r2SCAN predicts that interstitial Ru in amorphous SnO2 (for q = 0, averaged over cells with only the lowest-energy site of each counted) (remark: a learned potential made the glass; charge or spin leaves the guest in some cells) has a Bader charge on the Ru atom of 1.19 e and a M_tot of 1 μ_B.

r2SCAN on r2SCAN+rVV10 geometries gives a surface Ru atom (bonded to 9 Ru, and to O of the adsorbate; 1.2 Å below the adsorbate-free surface's top heavy atom) beside intact adsorbed Si(nPr)(OMe)3 on (0001) face of ruthenium with 25% of its hcp hollows filled by oxygen in a 2×2 superstructure (areal coverage of 0.57 per square nanometer) an initial-state Bader charge of Ru (no core hole) of 0.12 e and a Bader charge of Ru with the core hole (hole charge included) of -0.16 e.